1. tetragonal MoSbBi in I4/mmm, +1% (001) biaxial strain: r2SCAN+D3(BJ) out-of-plane strain ε$_{⊥}$ for the (001) orientation -1.358 %
2. orthorhombic Tl$_{2}$ICl in Amm2, +0.5% (001) biaxial strain: rVV10 out-of-plane strain ε$_{⊥}$ for the (001) orientation -0.230 %
3. tetragonal CuAlTe$_{2}$ in I-42d, -2.4% (001) biaxial strain: DFT-HSE06 out-of-plane strain ε$_{⊥}$ for the (001) orientation 2.655 %
4. SiGe3O8 in P-4, -2.4% biaxial strain in the (001) plane: DFT-HSE06 out-of-plane strain ε$_{⊥}$ for the (001) orientation 1.667 %
5. tetragonal Ca$_{4}$Pt$_{2}$FeNiN$_{2}$ in I4/mmm, -0.8% (001) biaxial strain: DFT-r2SCAN out-of-plane strain ε$_{⊥}$ for the (001) orientation 0.285 %
6. orthorhombic Ag$_{2}$In in Cmcm, +0.75% (001) biaxial strain: DFT-r2SCAN (remark: doubtful: the k-mesh, or the interpolation on it, may be too coarse) out-of-plane strain ε$_{⊥}$ for the (001) orientation -0.662 %
7. tetragonal AgHg$_{2}$InSe$_{4}$ in I-42m, -1% (001) biaxial strain: DFT-r2SCAN out-of-plane strain ε$_{⊥}$ for the (001) orientation 1.515 %
8. anatase TiO2 in I41/amd, -0.8% biaxial strain in the (001) plane: DFT-PBEsol out-of-plane strain ε$_{⊥}$ for the (001) orientation 1.279 %
9. tetragonal CuGeP$_{2}$ in I-42d, +2% (001) biaxial strain: DFT-r2SCAN out-of-plane strain ε$_{⊥}$ for the (001) orientation -2.366 %
10. tetragonal Nb$_{4}$Mo in I4/m, -0.5% (001) biaxial strain: DFT-r2SCAN out-of-plane strain ε$_{⊥}$ for the (001) orientation 0.592 %
11. LiYS2 in I41/amd, -0.8% biaxial strain in the (001) plane: DFT-r2SCAN out-of-plane strain ε$_{⊥}$ for the (001) orientation 0.668 %
12. chalcopyrite AgAlS$_{2}$, +2.4% (001) biaxial strain: DFT-r2SCAN out-of-plane strain ε$_{⊥}$ for the (001) orientation -3.596 %
13. In5P4Sb in I-4m2, -3% biaxial strain in the (001) plane: DFT-r2SCAN out-of-plane strain ε$_{⊥}$ for the (001) orientation 3.205 %
14. tetragonal BaMgIn$_{3}$ in I-4m2, -0.5% (001) biaxial strain: DFT-r2SCAN out-of-plane strain ε$_{⊥}$ for the (001) orientation 0.296 %
15. tetragonal WGe$_{2}$ in I4/mmm, -1% (001) biaxial strain: DFT-r2SCAN out-of-plane strain ε$_{⊥}$ for the (001) orientation 0.487 %
16. tetragonal ScInN$_{2}$ in P4/nmm, -0.75% (001) biaxial strain: DFT-r2SCAN out-of-plane strain ε$_{⊥}$ for the (001) orientation 0.635 %
17. kesterite-type Cu$_{2}$ZnGeTe$_{4}$, -0.5% (001) biaxial strain: DFT-r2SCAN out-of-plane strain ε$_{⊥}$ for the (001) orientation 0.553 %
18. tetragonal BaFe$_{2}$C$_{2}$ in I4/mmm, +1.5% (001) biaxial strain: DFT-r2SCAN out-of-plane strain ε$_{⊥}$ for the (001) orientation -1.023 %
19. chalcopyrite ZnSnN2 in I-42d, +0.5% biaxial strain in the (001) plane: DFT-HSE06 out-of-plane strain ε$_{⊥}$ for the (001) orientation -0.583 %
20. CaCuPtSi2 in I-4m2, -1.2% biaxial strain in the (001) plane: DFT-r2SCAN out-of-plane strain ε$_{⊥}$ for the (001) orientation 1.084 %
21. tetragonal Mg$_{5}$S$_{4}$Te in I-4m2, +1.5% (001) biaxial strain: DFT-HSE06 out-of-plane strain ε$_{⊥}$ for the (001) orientation -2.292 %
22. tetragonal MgC$_{2}$ in P4$_{2}$/mnm, +0.5% (001) biaxial strain: DFT-r2SCAN out-of-plane strain ε$_{⊥}$ for the (001) orientation -0.340 %
23. Rb2Sc2F4Br3Cl in I4mm, -4.5% biaxial strain in the (001) plane: DFT-r2SCAN out-of-plane strain ε$_{⊥}$ for the (001) orientation 2.495 %
24. tetragonal Fe$_{3}$GaAl$_{2}$ in P4/mmm, -1.2% (001) biaxial strain: DFT-PBEsol out-of-plane strain ε$_{⊥}$ for the (001) orientation 1.393 %
25. tetragonal TiIrRhIn in I-4m2, -1% (001) biaxial strain: DFT-r2SCAN out-of-plane strain ε$_{⊥}$ for the (001) orientation 1.101 %
26. tetragonal CdZnGe$_{2}$Bi$_{4}$ in I-4, -4.5% (001) biaxial strain: DFT-r2SCAN out-of-plane strain ε$_{⊥}$ for the (001) orientation 5.370 %
27. CuAl2-type Ta$_{2}$Ni in I4/mcm, -1.5% (001) biaxial strain: DFT-r2SCAN out-of-plane strain ε$_{⊥}$ for the (001) orientation 1.037 %
28. tetragonal Nb$_{4}$N$_{5}$ in I4/m, +0.8% (001) biaxial strain: DFT-r2SCAN out-of-plane strain ε$_{⊥}$ for the (001) orientation -0.370 %
29. tetragonal Au$_{3}$AsTe$_{4}$ in I-42m, +0.75% (001) biaxial strain: DFT-r2SCAN out-of-plane strain ε$_{⊥}$ for the (001) orientation -1.204 %
30. NaLiAg2HfS4 in P-42m, -2% biaxial strain in the (001) plane: DFT-r2SCAN out-of-plane strain ε$_{⊥}$ for the (001) orientation 1.318 %
31. zircon-type YVO$_{4}$, -4.5% (001) biaxial strain: DFT-r2SCAN out-of-plane strain ε$_{⊥}$ for the (001) orientation 3.144 %
32. tetragonal In$_{2}$AlAsSb$_{2}$ in I-4m2, +1.5% (001) biaxial strain: DFT-r2SCAN out-of-plane strain ε$_{⊥}$ for the (001) orientation -1.558 %